{"formula": "gas-phase addition pathway from WO2Cl2 + NH3 to W(NH2O)(OH)Cl2", "xc": "ωB97M-V//ωB97X-D3(BJ)", "remark": "not checked against measurements; DFT didn't confirm the whole path; part of the path wasn't followed, so the barrier may be higher; strong spin-orbit coupling is left out", "transition-state enthalpy at 298 K (relative to the separated reactants, singlet path, step 2 of 2) [kJ/mol]": 363.1}